intermetallic Nb2W3Mo2 in R-3m, No. 166 was studied in DFT-r2SCAN, where its calculated energy band gap equals 0.00 eV.
K2CdGe2O6 in C2221 was studied in DFT-r2SCAN, where its calculated energy band gap equals 3.13 eV.
LiAgSe (lithium silver selenide) in Pmn21, No. 31 was studied in DFT-r2SCAN, where its calculated energy band gap equals 1.04 eV.
Within DFT-r2SCAN, intermetallic Hf2Fe9Al8 in R-3m, No. 166 is found to have a calculated energy band gap of 0.00 eV.
Within DFT-r2SCAN, Zr9Cu2P4 (zirconium copper phosphide) in P4/mbm, No. 127 is found to have a calculated energy band gap of 0.00 eV.
Within DFT-r2SCAN, Li2O7P2Pd in Imma, No. 74 is found to have a calculated energy band gap of 1.30 eV.
Ba2CrH6 (barium chromium hydride) in Fm-3m, No. 225 was studied in DFT-HSE06, where its calculated energy band gap equals 0.00 eV.
Within DFT-HSE06, SrRh2H8 (strontium rhodium hydride) in Cmmm, No. 65 is found to have a calculated energy band gap of 0.00 eV.
intermetallic CrNi2Pt9 in P4/mmm, No. 123 was studied in DFT-r2SCAN, where its calculated energy band gap equals 0.00 eV.
Within DFT-HSE06, C8H12Cl2N6O4 in C2/c, No. 15 is found to have a calculated energy band gap of 2.45 eV.
Within DFT-HSE06, C10H14CdN8O2 in P-1, No. 2 is found to have a calculated energy band gap of 6.03 eV.
Cs3GaBi2 in Ibam was studied in r²SCAN+rVV10, where its calculated energy band gap equals 0.38 eV.
MnInGaS4 in R3m was studied in DFT-HSE06, where its calculated energy band gap equals 0.00 eV.
La2FeN3 (lanthanum iron nitride) in C2/c, No. 15 was studied in DFT-HSE06, where its calculated energy band gap equals 1.52 eV.
Within DFT-HSE06, F12NiSb2 in P-1, No. 2 is found to have a calculated energy band gap of 5.84 eV.
Within DFT-HSE06, ScUTe3 (scandium uranium telluride) in Cmcm, No. 63 is found to have a calculated energy band gap of 0.00 eV.